crystal & space group & system & theory & remark & result \\
\hline
In-Zn-O in the amorphous phase (In:Zn at. ratio 1:3) & - & O atom (neighbours Zn at 1.99 Å (which has 3 O), Zn at 2.06 Å (4 O), In at 2.12 Å (5 O), In at 2.19 Å (6 O); 2.0 Å from the defect) at an O vacancy (charge 0; the missing O was bonded to 3 In and 1 Zn; nearest metals In at 1.8 Å, In at 2.0 Å, Zn at 2.5 Å, In at 2.7 Å and In at 3.5 Å), 1 eV broadening, energy scale calibrated to ZnO's measured peak & LAK with a full core hole on r2SCAN geometries & such values missed their lab check; a learned potential made the glass; it may ionize in a larger cell & X-ray absorption onset E_onset at the O K edge (0.25 Mb criterion) 531.59 eV; O K-edge XAS centroid (528–548 eV) 538.44 eV; energy position of peak 1 of 3 in the O K-edge X-ray absorption near-edge structure 533.9 eV; O K-edge photoabsorption peak location (no. 2 of 3) 539.2 eV; E_peak (O K-edge absorption, peak 3 of 3) 543.5 eV \\
hexagonal lanthana & P-3m1, #164 & Hf-O pair (Hf_La–O_i), charge 0, spin 1/2, about Cs symmetry, nucleus: O with 1 Hf at 2.02 Å, 1 O at 2.13 Å and 2 La at 2.47 Å, part of the defect, 2.13 Å from the atom with the most spin & HSE06 & this charge is never the stable one & atomic p spin population ρp (PAW sphere) 0.391 electrons \\
MFM capacitor at 0 V (ferroelectric: tetragonal P4mm PbZr0.5Ti0.5O3 (001), both electrodes: Cr (001)) & - & 16 cation planes thick, ending in (Zr,Ti)O2 below and PbO above, ordered alloy, bcc Cr strained to fit the film, abrupt single-domain model & LDA on r2SCAN+rVV10 geometries & not checked against measurements; sensitive to spin; a band edge may be pinned at the Fermi level; carriers spilled into the film in r2SCAN+rVV10, so barriers and fields reflect a pinned band edge, not the interface; electrons in the film probably pin an interface's barrier; such voltages were far off in lab checks, mostly with the wrong sign & (φn^top − φn^bottom)/e at zero displacement field 0.06 V \\
a-InGaZnO (In:Ga:Zn = 1:2:1) & - & Ga atom (bonded to 5 O; 2.56 Å from the defect) at interstitial H (charge +1; as a hydroxyl; nearest metals Zn at 2.3 Å, In at 2.4 Å, Ga at 2.6 Å, In at 2.6 Å and Ga at 2.8 Å) & LAK on r2SCAN geometries & such values missed their lab check; a learned potential made the glass & ⁷¹Ga quadrupolar coupling constant C_Q -27.7 MHz \\
β-silicon nitride & P63/m, #176 & C-C pair (C_Si–C_Si), net spin 0 μB at charge 0 and 1 μB at charge -1, in a metastable form at charge 0 & HISS & one charge is never the lowest (negative U); the pair isn't bound at some charges; such values missed their lab check & emission FWHM at 0 K for electron capture in charge state 0 0.67 eV; emission linewidth at 0 K for hole capture by the -1 charge state 0.76 eV \\
a free-standing (111) film of 6 cation layers cut from polar orthorhombic (Pca21) ZrO2 & - & polar axis c, with 1 × (OH⁻ added on the positive face and H⁺ added on the negative face), doped with 1 La for Zr and 1 interstitial H per 46 Å² cell, dopants in the middle layers & one-shot HSE06 on r2SCAN+rVV10 orbitals and geometries & not checked against measurements; sensitive to the arrangement of H; the k-mesh can miss a band edge & ionization potential of the positively poled surface 7.28 eV; ionisation potential at the negatively polarised face 7.00 eV; electron affinity of the positive polar surface 1.94 eV; electron affinity (negative polarization face) 1.66 eV; calculated bandgap (counting any surface states) 5.3 eV \\
CH3C(CH3)CH3 adsorbed on the Al/Ru-terminated RuAl(110) surface & - & - & optB88-vdW//rev-vdW-DF2 & the same calculation in rev-vdW-DF2 missed its lab check; some starts fell apart, so it may be short-lived & reaction energy of formation from gaseous CH4 and gaseous H2 2.25 eV \\
4H-silicon carbide & P63mc, #186 & Al-Sc pair (Al_Si–Sc_Si), 4H polytype, charge -1, spin 1/2, on the hexagonal site of Si and the quasi-cubic site of Si, about Cs symmetry, nucleus: Al with 4 C at 1.95 to 1.99 Å, part of the defect, 1.99 Å from the atom with the most spin & HSE06 & - & ²⁷Al quadrupolar coupling constant 6.26 MHz; η 0.26; spin density integrated over the atom's Voronoi cell 0.007 electrons; spin-up minus spin-down s occupation in the atom's PAW sphere -0.003 electrons; atomic p spin population ρp (PAW sphere) -0.001 electrons; d-orbital spin population in the atom's PAW sphere 0.008 electrons \\
a-InGaZnO (In:Ga:Zn = 2:1:3) & - & Zn atom (bonded to 5 O; 3.57 Å from the defect) at an O vacancy holding two H (charge +2; as one H on metal and a hydroxyl; the missing O was bonded to 3 In and 1 Zn; nearest metals In at 2.0 Å, Zn at 2.3 Å, In at 2.4 Å, In at 2.8 Å and Zn at 2.8 Å) & LAK on r2SCAN geometries & such values missed their lab check; a learned potential made the glass; the sign means little, as η is near 1 & nuclear quadrupole coupling constant C_Q of ⁶⁷Zn -15.0 MHz \\
the fourth transition state in the aqueous cleavage of the Si-N bond of SiF3-N(SiH3)2 (a cluster model of silicon nitride) by water & - & 6 further explicit waters, in pure water, associative path; at this point: Si-N breaks & B3LYP-D4/C-PCM & - & Si–N distance to the leaving group 2.361 Å; imaginary-mode frequency νi (magnitude) 159 cm^-1 \\
m-zirconium dioxide & - & Sc-Ti pair (Sc_Zr–Ti_Zr), charge -1 & r²SCAN & - & Bader charge of one O atom 0.6 Å from the defect center -1.20 e; Bader charge of one O atom 2.3 Å from the defect center -1.25 e; Bader charge of one O atom 2.4 Å from the defect center -1.36 e; Bader charge of one O atom 2.5 Å from the defect center -1.24 e; Bader charge of one O atom 2.8 Å from the defect center -1.30 e; average Bader charge of 2 O atoms 2.9 Å from the defect center -1.33 e \\
dissociation of Si3H8* into SiH3SiH2* and SiH3* on the Si-terminated Mo3Si(110) slab precovered by PF3 at 3.7 per nm² & - & 1.35 nm² cell & optB88-vdW//rev-vdW-DF2 & not checked against measurements; the layer rearranges into a higher form than its reference, and a lower one may exist & reaction energy at infinite separation of the adsorbed species -0.39 eV \\
In-Ga-O in the amorphous phase (In:Ga at. ratio 3:1) & - & O atom (bonded to 4 In; 3.17 Å from the defect) at interstitial H (charge +1; as a hydroxyl; nearest metals In at 2.7 Å, In at 2.7 Å, In at 2.8 Å, Ga at 3.1 Å and In at 3.5 Å) & r²SCAN & not checked against measurements; a learned potential made the glass; without the cell's charged background, about 0.2 eV higher per unit of positive charge; with the core hole its sign may differ & initial-state O 1s core-level binding energy shift relative to the O average in the defect-free film 0.56 eV; O 1s binding energy shift in the initial-state approximation, relative to the same atom without the defect 0.33 eV \\
amino-functionalized (001) facet of monoclinic-phase HfO2, carrying 3.8 NH2 bridges and 3.8 OH bridges per nm² & - & N atom (in C8H25N4Sn; bonded to H, 2 C and Sn; donating an H bond to O) of reacted Sn(NMe2)4 (turned into C8H25N4Sn (with H from the slab, on Hf and N)), coverage 0.95 per nm² & r2SCAN on r2SCAN+rVV10 geometries & the surface is metastable, as it has a lower form; other products may be lower & atoms-in-molecules (AIM) charge on N in the ground state -1.25 e; N Bader charge (core-hole state, incl. hole charge) -1.23 e; adsorbate's uptake of Bader electrons in response to core ionisation (overstates the charge transfer) 0.17 \\
In-Zn-O in the amorphous phase (In:Zn at. ratio 5:1) & - & O atom (bonded to 4 In at 2.15 to 2.22 Å), defect-free, quenched sample 7 & r²SCAN & such values missed their lab check; a learned potential made the glass; the sign means little, as η is near 1 & nuclear quadrupole coupling constant C_Q of ¹⁷O 1.21 MHz; quadrupole asymmetry parameter η 0.95 \\
SiCl4 coadsorbed with a pre-existing CH3CH(CH3)O adlayer (3.7 per nm²) on Si-terminated C54-TiSi2(111) & - & 1.36 nm² cell & rev-vdW-DF2 & the surface itself rearranges & adsorbate Cl–Si bond length 2.04 Å \\
gaseous C4F10 & - & name: decafluorobutane & G0W0@ωB97X-D3(BJ)//ωB97X-D3(BJ) & not checked against measurements & ionization energy of occupied level 17, counted from the highest, degenerate levels grouped 26.0 eV; ionization energy of occupied level 18, counted from the highest, degenerate levels grouped 27.3 eV; ionization energy of occupied level 19, counted from the highest, degenerate levels grouped 39.3 eV; ionization energy of occupied level 21, counted from the highest, degenerate levels grouped 40.9 eV \\
zinc-blende indium(III) phosphide & F-43m, #216 & As substitutional on In, charge +1, 1 unpaired electron, no free-carrier scattering & r2SCAN + T-matrix and Boltzmann transport & this method missed its lab check on dopants that give free carriers; the defect's scattering is probably a little low; leaves out scattering by the defect's spin or reorientation & threshold defect concentration (10% decrease in lattice thermal conductivity κ_lat, 300 K) 1.1e+18 cm^-3; threshold defect concentration (50% decrease in lattice thermal conductivity κ_lat, 300 K) 2.3e+19 cm^-3 \\
pristine rhodium (111) substrate & - & surface Rh atom (bonded to 9 Rh, and to Ga of the adsorbate; level with the adsorbate-free surface's top heavy atom; one of 2 alike) beside reacted GaCl3 (split into ClGa (on Rh) and 2 × Cl (on Rh)), coverage 1.01 per nm² & r2SCAN on r2SCAN+rVV10 geometries & other products may be lower & atoms-in-molecules (AIM) charge on Rh in the ground state -0.17 e; Rh Bader charge (core-hole state, incl. hole charge) -0.26 e; difference between the highest and lowest initial-state Rh 3d5/2 shifts of like atoms 0.10 eV \\
adsorbate-free bixbyite-structure In2O3(111) & - & band of the Hf-Cl stretch of Cl bonded to Hf (the lower in wavenumber of 2 such; one mode per cell) at the reacting site after the step HfCl4 → HfCl3* + Cl*, 1.8 nm² cell & PBEsol & not checked against measurements; the product may have lower forms & infrared intensity I⊥ (per cell, field perpendicular to the surface plane) 21 km/mol \\
α-cristobalite SiO2(101) with 4.9 single silanols per nm² & - & band of the O-H stretch of OH bonded to Si (2 modes per cell) at the reacting site after the step O-MoOCl3* + H → O-MoOCl2* + HCl (earlier: MoOCl4 binds at O-H and loses Cl as HCl), 1.6 nm² cell & rev-vdW-DF2 & not checked against measurements; the product may have lower forms & infrared intensity I⊥ (per cell, field perpendicular to the surface plane) 23 km/mol \\
bare β-Ga2O3(010) & - & surface O atom (bonded to H and 2 Ga; 0.1 Å below the adsorbate-free surface's top heavy atom) beside reacted HCOOH (split into CHO2 (on Ga) and H (on O)), coverage 0.73 per nm² & r2SCAN ΔSCF on r2SCAN+rVV10 geometries & its lab check passed, but had no case like this; the surface is metastable, as it has a lower form; other products may be lower & O 1s core-level binding energy (CLBE, from the surface's pre-adsorption vacuum level, aligned to one measured peak) 538.63 eV; O 1s BE shift from the substrate signal 2.29 eV; initial-state contribution to the O 1s core-level shift relative to the substrate peak 1.35 eV; O 1s core-level shift from the substrate line (final-state part only) 0.94 eV \\
B1-phase Al0.75Sc0.25N with Zn occupying 8.33% and Ti occupying 8.33% of cation sites & - & stress-free, one quasi-random Al28Sc12Ti4Zn4N48 cell & HSE06 on r2SCAN+rVV10 geometries & the same calculation in r2SCAN+rVV10 missed its lab check & energy above the wurtzite phase 122.8 meV per formula unit \\
gaseous MoCl5(NiPr2) & - & name: pentachloro(diisopropylamido)molybdenum & ωB97M-V//ωB97X-D3(BJ) & spin-contaminated; the ion is at best metastable & cation energy change on optimisation from the neutral molecule's geometry (cation isomerises) -0.66 eV \\